Computed values

With r2SCAN+rVV10, we obtain for the reaction Si-CH3 + H2O → Si-OH + CH4 of one molecule with one Si-CH3 bond in hydrogenated amorphous SiC with 42 atomic percent hydrogen (simulated as Si$_{40}$C$_{44}$H$_{60}$) (at one 1.85 Å bond picked for a low transition state, with the attacked Si bonded to 4 C, and the leaving C to 3 H and 1 Si at angles of 105°, 111° and 116° to the bond, with the molecule beside it, before it reacts) (remark: the glass is a bond-switching model) a Bader charge on Si at the site of attack of 2.78 e, a Bader charge of the leaving carbon of -0.78 e, a net atomic charge of the molecule's O from Bader analysis of -1.26 e and a Bader charge q(H) of the transferred atom of 0.60 e.
Calculations on interstitial C in 4H-SiC (space group P63mc) (net spin 2 μB at charge 0 and 1 μB at charge -1, in a metastable form at charge 0) with DFT-HSE06 (remark: from an extrapolated curve; such barriers missed their lab check, and real ones can be far lower) yield a classical barrier for hole capture at charge state -1 (configuration-coordinate diagram) of 1.67 eV.
With rev-vdW-DF2, we obtain for GaMe3 adsorbed on bare NiSi(010), in the setting Pnma, whose b is the shortest axis (coverage 0.89 per nm², reacted: split into GaCH3 (on Ni and Si) and 2 × CH3 (on Si), 2 Ga-C bonds opened) (remark: not checked against measurements; the thin slab distorts; the surface is metastable, as it has a lower form; other products may be lower) a reactive chemisorption energy, gas-phase reference (negative = exothermic) of -2.54 eV.
Calculations on the reaction Ru(C2H5)Cp(CO)2* + O* → Ru(cyclo[CCHCHCHCH])(C2H5)(CO)2* + OH* on Ru(0001) with harmonic transition-state theory on optB88-vdW//rev-vdW-DF2 (remark: the same calculation in rev-vdW-DF2 missed its lab check on barriers) yield a 200 °C forward rate constant per site at unit coverages, log10(k/s⁻¹) of 1.5, a 300 °C forward rate constant per site at unit coverages, log10(k/s⁻¹) of 3.5 and a 400 °C forward rate constant per site at unit coverages, log10(k/s⁻¹) of 4.9.